r2SCAN gives monoclinic SbNO (Cc) (biaxially strained by +1% in the (001) plane) a cell parameter a of 7.919 angstrom, a lattice parameter b of 7.919 angstrom, a c of 5.295 angstrom, a crystallographic density D_x of 4.112 g cm⁻³, a ⟨d_NN⟩ of 1.931 angstrom and a d_min(Sb–first shell) of 1.926 angstrom.